According to DD-r2SCAN, a Ga antisite on the N site in GaN (gallium nitride) (in its lowest form at each charge) (remark: not checked against measurements) has a transition level above valence band (0/-1) of 2.96 eV, a pressure coefficient of the transition level's height above the valence band (0/-1) of 9 meV/GPa and a pressure coefficient of the transition level's depth below the conduction band (0/-1) of 29 meV/GPa.
At the r2SCAN-D4//ωB97X-D3(BJ) level, the gas-phase dissociation NiF(dmamp) → NiF + dmamp (dmamp: 1-dimethylamino-2-methyl-2-propoxo) (remark: not checked against measurements; an electronic state is unsure) shows a bond dissociation energy at 0 K of 4.67 eV.